Calculated properties

amorphous indium zinc oxide with an atomic In:Zn ratio of 1:1, O atom (neighbours Zn at 1.89 Å (which has 4 O), Zn at 1.96 Å (4 O), In at 2.11 Å (5 O)), quenched structure 7, no defects, broadening of 1 eV, energy axis shifted so the ZnO peak matches experiment
functional: r2SCAN with a full core hole
remark: such values missed their lab check; a learned potential made the glass
rising-edge energy at 0.25 Mb in the O K-edge absorption spectrum: 531.25 eV
intensity-weighted mean energy of the O K-edge absorption (528–548 eV): 538.41 eV
O K-edge XAS peak position (1st of 4 peaks): 533.2 eV
energy of the 2nd of 4 peaks in the O K-edge XANES: 537.3 eV
energy of the 3rd of 4 absorption maxima at the oxygen K edge: 543.6 eV
location of the 4th of 4 maxima in the O K-edge absorption cross-section: 545.8 eV

monoclinic gallium aluminum nitride (GaAl7N8) (Cm), Pd_Ga, ordered alloy
functional: HSE06
zero-phonon energy for electron capture at a centre of charge 0: 2.75 eV
relaxation energy for electron capture in charge state 0: 0.56 eV
mean phonon energy ħω for electron capture at q = 0: 85 meV
lower limit of the Huang-Rhys parameter for electron capture at q = 0: 6.5
classical NMP barrier (e⁻ capture, initial charge state 0): 2.16 eV
PL band maximum ħω_max for radiative capture of a CBM electron in charge state 0: 2.20 eV

monoclinic indium gallium zinc oxide (InGaZnO4) (P2/m), nearest-neighbor N_O–Sn_In pair, ordered cation sublattice, sites In(6 O, d̄ = 2.19 Å) and O(3 In + 1 Zn, d̄ = 2.12 Å), M = 2 μB at q = +2 and 1 μB at q = +1, metastable state for q = +1
functional: HSE06
remark: one charge is never the lowest (negative U); the pair isn't bound at some charges; such values missed their lab check
E(q = +2, Req of q = +1) − E(q = +2, Req of q = +2): 0.78 eV
Huang–Rhys factor S for relaxation in charge state +2 from the geometry of charge state +1: 27
effective phonon energy at charge +2, +2/+1 configuration coordinate: 23 meV
E(q = +1, Req of q = +2) − E(q = +1, Req of q = +1): 1.03 eV
Huang–Rhys factor S for relaxation in charge state +1 from the geometry of charge state +2: 30
effective phonon energy at charge +1, +2/+1 configuration coordinate: 29 meV

pristine bixbyite In2O3(111) surface, ligand transfer O* + SOF2 → O-SOF* + F*, which hands F to a top In atom (originally bonded to 5 O), surface unit cell of 1.78 nm²
functional: r2SCAN+rVV10
remark: not checked against measurements; a higher saddle may lie on the way
ETS relative to the separated reactants: -0.15 eV
barrier height for the reverse reaction: 0.77 eV